Simulation summary

With r2SCAN+rVV10, we obtain for the etch step (*Si)2(*SiH)Si• + COF2(g) → (*Si)2(*SiH)SiF + COF(g) (the dangling bond taking F from COF2) on Si(100)(2×1) with two H atoms per dimer (one on each Si) (1.18 nm² cell) a length of the new Si-F bond in the product of 1.62 Å.